First-principles data

Q: What does PBE+D3(BJ) give for PdTeSe (space group P3m1) (remark: doubtful)?
A: The mean Fermi velocity ⟨v<sub>F</sub>⟩ is 5.890 10⁵ m/s.

Q: What does EAM (force field) give for PtFe<sub>5</sub> (space group Cmmm)?
A: The bulk modulus B is 213 GPa.

Q: What does DFT-r2SCAN give for AsB3O6 (space group C2) (+1% uniaxial strain along [001])?
A: The electron effective mass m* is 1.28 m0.

Task: estimate the HSE06@PBE result for calcite-type InBO3 (space group R-3c) (-0.5% biaxial strain in the (0001) plane).
Answer: calculated direct band gap 5.200 eV